Relaxed structures from a DFT study of the aqueous cleavage of the Si-C bond of Si(OH)3-C6H5 (a cluster model of a low-k film, as made or after a plasma) by water; 3 further explicit waters

They can include metastable forms and fragments. Learned potentials proposed many of the starting structures.

The reactants' complex (6 C, 16 H, 7 O and 1 Si atoms, singlet), relaxed in B3LYP-D4 in a continuum of water:
30
pbc="F F F"
O -2.059 -0.882 1.3
Si -1.506 -1.349 -0.17
O -2.822 -2.121 -0.796
O -0.29 -2.449 -0.095
C -0.952 0.121 -1.163
C 0.035 -0.004 -2.161
C 0.48 1.109 -2.88
C -0.056 2.374 -2.613
C -1.042 2.519 -1.629
C -1.484 1.403 -0.913
O 2.121 -1.381 0.555
O 1.47 -1.662 3.225
O 1.647 1.285 0.794
O -0.167 0.444 2.72
H -1.436 -0.359 1.865
H -2.744 -2.508 -1.68
H 0.621 -2.107 0.089
H 0.473 -0.983 -2.375
H 1.25 0.992 -3.647
H 0.295 3.247 -3.17
H -1.462 3.506 -1.417
H -2.246 1.534 -0.141
H 2.94 -1.603 0.087
H 2.037 -0.391 0.527
H 1.797 -1.696 2.295
H 0.974 -2.487 3.347
H 1.177 1.656 0.031
H 0.948 1.134 1.473
H -0.396 0.965 3.505
H 0.399 -0.307 3.04

The products' complex (6 C, 16 H, 7 O and 1 Si atoms, singlet), relaxed in B3LYP-D4 in a continuum of water:
30
pbc="F F F"
O 2.12 -1.272 1.729
Si 0.986 -1.085 0.58
O 0.419 -2.602 0.341
O -0.153 -0.063 1.203
C -1.523 -0.717 -2.39
C -1.86 0.504 -1.796
C -2.742 0.533 -0.707
C -3.283 -0.661 -0.211
C -2.945 -1.882 -0.806
C -2.069 -1.909 -1.898
O 1.185 2.436 1.651
O 1.687 2.173 -1.041
O 1.545 -0.508 -0.836
O 3.413 0.983 2.589
H 2.613 -0.479 2.051
H -0.259 -2.722 -0.341
H -0.922 0.153 0.647
H -1.433 1.435 -2.178
H -3.009 1.487 -0.246
H -3.967 -0.637 0.641
H -3.367 -2.813 -0.42
H -1.811 -2.862 -2.368
H 0.576 1.669 1.622
H 2 2.06 2.047
H 2.577 2.491 -1.257
H 1.555 2.399 -0.086
H -0.833 -0.741 -3.238
H 1.619 0.478 -0.956
H 4.256 1.153 2.139
H 3.625 0.998 3.536

An intermediate (6 C, 16 H, 7 O and 1 Si atoms, singlet), relaxed in B3LYP-D4 in a continuum of water:
30
pbc="F F F"
O -0.331 -0.595 -2.421
Si -0.309 -0.795 -0.826
O 0.911 -1.764 -0.445
O -1.617 -0.733 0.015
C 0.582 1.394 -0.275
C 1.747 1.319 -1.069
C 2.957 0.933 -0.494
C 3.017 0.645 0.875
C 1.874 0.748 1.679
C 0.661 1.135 1.111
O -1.473 -1.555 2.562
O -3.733 0.539 -1.012
O 1.003 -2.573 2.055
O -2.344 0.837 -3.335
H -1.072 -0.037 -2.814
H 0.994 -2.079 0.509
H -2.989 0.032 -0.582
H 1.691 1.553 -2.134
H 3.857 0.859 -1.109
H 3.966 0.339 1.322
H 1.934 0.532 2.747
H -0.233 1.226 1.73
H -1.469 -0.77 3.13
H -1.577 -1.205 1.633
H -4.464 -0.093 -1.088
H -2.947 0.809 -2.545
H 0.135 -2.212 2.377
H 1.679 -2.081 2.546
H -2.114 1.772 -3.448
H -0.334 1.822 -0.696
